Formula	Space group	Functional	Result
Er1 Pt1 Sn1	P-62m, no. 189	r²SCAN	interband ε2 (0.5 eV) 8.3; interband ε2 (0.75 eV) 6.7; interband ε2 (1 eV) 13; interband ε2 (1.25 eV) 22; interband ε2 (1.5 eV) 29; interband ε2 (2 eV) 22
HfZr2Ge2	P4/mbm	r²SCAN	interband ε2 (3 eV) 14; interband ε2 (5 eV) 12
Hf1 Pd1 Zn11	C2/m, no. 12	r²SCAN	interband ε2 (3 eV) 22; interband ε2 (5 eV) 6.2
In2 Mg6 Zn1	P4₂/mnm, no. 136	r²SCAN	interband ε2 (3 eV) 4.9; interband ε2 (5 eV) 1.0
Li2PtAl2	R-3m	r²SCAN	interband ε2 (3 eV) 4.1; interband ε2 (5 eV) 9.8
Mg2 Pd9 Sc1	P4/mmm, no. 123	r²SCAN	interband ε2 (0.5 eV) 56; interband ε2 (0.75 eV) 32; interband ε2 (1 eV) 20; interband ε2 (1.25 eV) 17; interband ε2 (1.5 eV) 17; interband ε2 (2 eV) 22
Sc2MgZn3	P-3m1	r²SCAN	interband ε2 (3 eV) 14; interband ε2 (5 eV) 8.5
Ag3 In4 Sr1	P4/mmm, no. 123	r²SCAN	interband ε2 (0.5 eV) 61; interband ε2 (0.75 eV) 49; interband ε2 (1 eV) 45; interband ε2 (1.25 eV) 29; interband ε2 (1.5 eV) 22; interband ε2 (2 eV) 12
La4 S2 Se1 Si1	P2/m, no. 10	r²SCAN+rVV10	interband ε2 (3 eV) 5.6; interband ε2 (5 eV) 6.1
Ag1 Al7 Ba2	P-4m2, no. 115	r²SCAN	interband ε2 (0.5 eV) 45; interband ε2 (0.75 eV) 33; interband ε2 (1 eV) 28; interband ε2 (1.25 eV) 22; interband ε2 (1.5 eV) 21; interband ε2 (2 eV) 29
Dy1 In5 Rh1	P4/mmm, no. 123	r²SCAN	interband ε2 (3 eV) 13; interband ε2 (5 eV) 6.7
Y3GeTe2	C2/c	r²SCAN+rVV10	interband ε2 (0.5 eV) 3.9; interband ε2 (0.75 eV) 3.4; interband ε2 (1 eV) 2.8; interband ε2 (1.25 eV) 2.1; interband ε2 (1.5 eV) 6.6; interband ε2 (2 eV) 7.6